## bare GaN (101̄0) substrate, surface Ga atom (bonded to 4 N, and to Al of the adsorbate; 1.2 Å below the adsorbate-free surface's top heavy atom) beside intact adsorbed AlCl3, adsorbate coverage of 1.01 per nm²
r2SCAN+rVV10 results
remark: at best metastable, as a reacted form is lower
smallest bonded Ga–N distance: 1.86 Å
max. Ga-N bond distance: 1.95 Å
substrate–adsorbate bond distance d(Ga–Al): 2.53 Å